Calculated properties

| crystal | symmetry | method | reflectance (450 nm) [%] | reflectance (550 nm) [%] | reflectance (633 nm) [%] | reflectance (650 nm) [%] |
|---|---|---|---|---|---|---|
| Zr6Pd16Al7 | Fm-3m | r2SCAN | 55 | 56 | 57 | 57 |
| cubic MnCoIrGa | No. 216 | r2SCAN | 50 | 52 | 50 | 50 |
| tetragonal Ti4NbAl3 | No. 123 | r2SCAN | 55 | 59 | 60 | 59 |
| hexagonal Ni6Ge2Si | No. 189 | r2SCAN | 50 | 55 | 58 | 58 |
| tetragonal Ba2AgAl3Sn4 | No. 115 | r2SCAN | 58 | 56 | 55 | 55 |
| hexagonal YAl2 | No. 194 | r2SCAN | 57 | 60 | 59 | 58 |
| cubic MgAgAuIn | No. 216 | r2SCAN | 79 | 71 | 68 | 68 |
| hexagonal Mg5Ni9P7 | No. 174 | r2SCAN | 37 | 41 | 46 | 48 |
| rhombohedral MgCu4Si2 | No. 166 | r2SCAN | 53 | 51 | 49 | 50 |
| Ca2RhB10 | Pbam | r2SCAN | 35 | 41 | 39 | 38 |
| Mg2Hf3Pt3 | P63/mcm | r2SCAN | 50 | 57 | 60 | 60 |
| orthorhombic SrNiSn2 | No. 63 | r2SCAN | 42 | 41 | 44 | 44 |
| ScZrRu2 | Fm-3m | r2SCAN | 45 | 49 | 51 | 52 |
| Rh2Sb | Pnma | r2SCAN | 49 | 55 | 55 | 56 |
| orthorhombic La3NiGa8Al2 | No. 47 | r2SCAN | 51 | 54 | 53 | 54 |
| tetragonal SrCaY2 | No. 99 | r2SCAN | 54 | 58 | 62 | 63 |
| cubic Sc3Zn3N | No. 227 | r2SCAN | 42 | 46 | 55 | 57 |
| orthorhombic Sr2AgSi3 | No. 69 | r2SCAN | 45 | 39 | 36 | 36 |
| orthorhombic Nb12MoSn3 | No. 47 | r2SCAN | 55 | 59 | 63 | 64 |
| tetragonal ZrZn2Ga | No. 123 | r2SCAN | 51 | 48 | 41 | 41 |
| Zr6CuAl2 | P-62m | r2SCAN | 51 | 56 | 59 | 59 |
| tetragonal Y5PtAu4 | No. 123 | r2SCAN | 30 | 36 | 53 | 57 |
| Au4ZnIn | Imma | r2SCAN | 67 | 76 | 85 | 85 |
| ErHCl | R-3m | r²SCAN+rVV10 | 27 | 33 | 27 | 26 |
| tetragonal Mg2ZrCu | No. 99 | r2SCAN | 57 | 52 | 52 | 52 |
| orthorhombic EuNbO3 | - | r2SCAN | 4 | 28 | 42 | 43 |
| orthorhombic BaAg2ZnGa | No. 44 | r2SCAN | 65 | 69 | 66 | 66 |
| orthorhombic LaY2Pt4 | No. 71 | r2SCAN | 51 | 46 | 42 | 41 |
| cubic TiNb3 | No. 225 | r2SCAN | 53 | 51 | 56 | 57 |
| tetragonal SrLaY2Ru | No. 123 | r2SCAN | 53 | 46 | 48 | 49 |
| monoclinic K2TlTeS | No. 11 | r²SCAN+rVV10 | 21 | 19 | 16 | 17 |
| tetragonal UAsTe | No. 129 | r²SCAN+rVV10 | 36 | 34 | 35 | 36 |